DFT results

With r2SCAN, we obtain for oxygen diffusion along the Σ=13 (431)[-111] symmetric tilt boundary of body-centred cubic W (remark: this method missed its lab check) an energy of the substitutional O above the most stable state of O there of 0.99 eV and an energy of the interstitial O above the most stable state of O there of 0.00 eV.